1. hexagonal ZrHf (P-6m2), biaxially strained by +1% in the (0001) plane: GGA-PBEsol density of states within about 0.2 eV of the Fermi level 0.963 states/eV per atom, mean Fermi velocity 3.018 10⁵ m/s, energy relative to the unstrained cell 2.441 meV/atom, mean in-plane stress, positive in tension 1.752 GPa
2. TaAlSi (P21/m), +0.75% biaxial strain in the (010) plane: r²SCAN lattice constant a 8.740 Å, lattice constant b 3.615 Å, lattice constant c 11.77 Å, density 8.431 g/cm³, mean distance to the nearest neighbour 2.593 Å, shortest distance from Al to its first shell of neighbours 2.592 Å
3. SrNbPSe2 (P4/mmm): HSE (remark: doubtful) density of states within about 0.2 eV of the Fermi level 0.241 states/eV per atom
4. triclinic C6H16O14 (P-1): HSE06+D3 lattice constant a 6.104 Å, lattice constant b 6.920 Å, lattice constant c 7.211 Å, density 2.002 g/cm³, mean distance to the nearest neighbour 1.049 Å, shortest distance from H to its first shell of neighbours 0.971 Å